Calculations on In2Al4As5Sb [P3m1] with hybrid DFT (HSE06) yield a computed E_g of 1.1 eV.
With WC, we obtain for tetragonal AuCl4Ga [I-4] (remark: without LO-TO splitting) a top zone-centre optical mode of 356 cm^-1.
Calculations on Zr2Sn [I4/mcm] with PET-MAD-S 1.6 (machine-learned potential) yield a heat of formation of -0.5 eV per atom.
Calculations on monoclinic As3Ga2K2 [P21/c] (uniaxially strained by +1.5% along [100]) with DD-PBE0 yield a computed minimum direct band gap of 1.637 eV.
Calculations on tetragonal Ni2Pd2Pt3 [I4mm] with DFT (r2SCAN) yield a net spin moment of 0.5 μ_B/atom.
Calculations on orthorhombic MoS8TaTi2 [Pmm2] with r2SCAN+rVV10 yield an optical reflectance for 589 nm light of 30.19 %, a refractive index at 589 nm of 3.280, a refractive index at 193 nm of 1.560 and a 193 nm extinction coefficient of 2.007.
Calculations on zinc-blende GeSi with GFN1-xTB (tight binding) yield a mean atomic volume of 23 Å³/atom.
With hybrid DFT (HSE06), we obtain for SrAg6As2 [P4/mmm] (at 12 GPa) an electronic DOS in a window of about ±0.2 eV centered on the Fermi energy of 0.240 states/eV per atom.
Calculations on monoclinic C16H6F4N2O2 [P21/c] (under 2 GPa) with optPBE-vdW yield a m_e* of 4.00 m_e.
Calculations on Hf2ZrSeTe5 [P3m1] with r2SCAN+D3(BJ) yield an a of 3.930 Å, a unit-cell edge length c of 20.03 Å, a density of 7.221 g/cc and an average nearest-neighbor distance ⟨d_NN⟩ of 2.838 Å.
With LDA+U, we obtain for Cs2NpI6 [Fm-3m] a max. atomic spin moment m_s of 3.872 Bohr magnetons.
With DFT-LDA, we obtain for tetragonal Au3MnTi4 [P4/mmm] (fixed Ti4MnCu3 cell) a net spin moment of 0.0 μ_B/atom.
Calculations on orthorhombic NiRh5 [Cmmm] (fixed Rh5Pt cell) with r2SCAN+rVV10 yield a net spin moment of 0.5 μ_B/atom.
With rSCAN, we obtain for tetragonal I4MnRb2 [I4/mmm] (remark: not the ground state) a net spin moment of 0.7 μ_B/atom.
With DFT-LDA, we obtain for rhombohedral Ca2CdCo3 [R-3m] a mean atomic volume of 16 Å³/atom.
With hybrid DFT (HSE06), we obtain for BaAg2Sn3 [P6/mmm] a mean atomic volume of 27 Å³/atom.